PET-OMAD-S (machine-learned potential) gives MgGa₂GeN₄ (No. 25) an incompressibility of 159 GPa. DFT-PBEsol gives Zr3Ge (Pm-3n) (on the lattice of Nb3Ge) an incompressibility of 222 GPa. PET-OMat-S (machine-learned potential) gives NbCr8 (I4/mmm) an incompressibility of 206 GPa. DFT-PBEsol gives KCu₄Bi₃ (No. 123) an incompressibility of 45 GPa.